MACE-MPA-0 (machine-learned potential) run on NaBiTi2O6 in R3, no. 146, neutral Bi-on-Ti antisite (Bi_{Ti}) (6-fold site), 40-atom cell, from the pure elements finished: defect formation energy = 7.08 eV
PBEsol run on LaCeCl6 in P-6, no. 174, neutral Kr in an interstitial position (Kr_{i}), 24-atom cell, from the pure elements finished: defect formation energy = 1.38 eV
LDA run on Ta2O5 in Cmmm, neutral Ta interstitial, 28-atom cell, Ta-rich (remark: doubtful: it includes the strain energy of another functional's geometry) finished: defect formation energy = 2.47 eV
PBEsol run on GeSi8C3 in P3m1, no. 156, neutral missing C atom (v_{C}) (site 1 of 3), 36-atom cell, from the pure elements (remark: doubtful) finished: defect formation energy = -1.63 eV
PBEsol run on Ru in Fm-3m, neutral Ru vacancy, 27-atom cell, from the pure elements finished: defect formation energy = 2.78 eV
PET-MAD-S 1.6+D3(BJ) (machine-learned potential) run on Sb4Se3Te3 in P-1, neutral Se vacancy (3-fold site), 30-atom cell, from the pure elements finished: defect formation energy = 1.76 eV
LDA run on CsFeS2 in Imm2, neutral O interstitial, 32-atom cell, from the pure elements (remark: doubtful: it includes the strain energy of another functional's geometry) finished: defect formation energy = -1.25 eV
r2SCAN run on Ge5C in P3m1, no. 156, neutral missing C atom (v_{C}), 24-atom cell, C-rich finished: defect formation energy = -1.54 eV
optB88-vdW run on W2MoSi6 in Fmmm, neutral Si vacancy (next to 3 Mo, 5 Si and 2 W), 27-atom cell, from the pure elements (remark: doubtful: it includes the strain energy of another functional's geometry) finished: defect formation energy = 2.04 eV
rVV10 run on ordered W0.25Mo0.75Te2 in Pmm2, no. 25, neutral missing Te atom (v_{Te}) (site 3 of 4), 24-atom cell, from the pure elements finished: defect formation energy = 2.72 eV
SevenNet-0 (machine-learned potential) run on Ga3Al2P2As3 in R3m, neutral Ga-on-P antisite (next to 4 Al), 30-atom cell, from the pure elements finished: defect formation energy = 2.22 eV
PET-OMat-S (machine-learned potential) run on MgNi4S8 in R-3m, no. 166, neutral missing Ni atom (v_{Ni}) (site 2 of 2), 26-atom cell, from the pure elements finished: defect formation energy = 1.89 eV